Calculated properties

Calculations on the reaction HF(g) → HF(surface, split or whole) on previously adsorbate-free (100) face of MgO loaded with 0.7 HF per square nanometer (1.41 nm² supercell) with rev-vdW-DF2//r²SCAN+rVV10 (remark: not checked against measurements) yield a coverage-averaged reaction energy, 0 → this coverage of -0.97 eV.
With r²SCAN+rVV10, we obtain for the reaction O(g) → O(surface) on initially unpassivated aluminum (100) surface with oxygen adsorbed to an areal density of 25.1 atoms/nm² (1.27 nm² supercell) (remark: this method missed its lab check; a rebuilt layer, which a real surface needn't reach) a coverage-averaged reaction energy, 0 → this coverage of -8.07 eV.
With r²SCAN+rVV10, we obtain for the reaction HCl(g) → HCl(surface, split or whole) on GaN(0001), with OH on three in four of the top Ga atoms and H2O on the rest, after adsorbing 3.8 HCl per nm² (1.05 nm² cell) (remark: not checked against measurements; a rebuilt layer, which a real surface needn't reach; the polar slab has an unscreened field; the starting surface has a lower form) a coverage-averaged reaction energy, 0 → this coverage of -1.15 eV and an average ΔE of reaction over the coverage range from 1.9 per nm² to the present coverage of -0.89 eV.
With r²SCAN+rVV10, we obtain for the reaction N(surface) + 3/2 F2(g) → 3 F(surface) + 1/2 N2(g) on rearranged form of amorphous Si3N4 with F and NH, after replacing 3.4 N per nm² by 3 F each (1.16 nm² supercell) (remark: not checked against measurements; a rebuilt layer, which a real surface needn't reach; its edge-sharing tetrahedra may be unusually reactive; one patch of a glass that a learned potential made) a coverage-averaged reaction energy, 0 → this coverage of -11.38 eV.